| crystal | space group | method | formation energy per atom [eV per atom] |
|---|---|---|---|
| W₄Si₈N₁₆F | P6₃mc | DFT-r2SCAN | -1.16 |